DFT results

| compound | space group | theory | net magnetization [Bohr magnetons per atom] |
|---|---|---|---|
| LaTeBr | Pnma, No. 62 | DFT-r2SCAN | 0.00 |
| BeNH | P4/nmm | r2SCAN+rVV10 | 0.00 |
| RaNiSi | P4/nmm, No. 129 | DFT-r2SCAN | 0.00 |
| LaAlN2 | P3121 | r2SCAN+rVV10 | 0.00 |
| NaScPd$_{2}$ | Fm$\bar{3}$m, No. 225 | DFT-PBE | 0.00 |
| NaTaTe$_{2}$ | P6$_{3}$/mmc, No. 194 | DFT-r2SCAN | 0.00 |
| CaZrF$_{6}$ | P$\bar{3}$1c, No. 163 | r2SCAN+rVV10 | 0.00 |
| GaS | R$\bar{3}$m, No. 166 | HSE06+D3 | 0.00 |
| Ca$_{2}$LaNbO$_{6}$ | R3, No. 146 | DFT-r2SCAN | 0.00 |
| SrSiP2 | I-42d | DFT-r2SCAN | 0.00 |
| BaSiP$_{2}$ | I$\bar{4}$2d, No. 122 | DFT-r2SCAN | 0.00 |
| TlPb$_{2}$BrCl$_{6}$ | P2$_{1}$/c, No. 14 | r2SCAN+rVV10 | 0.00 |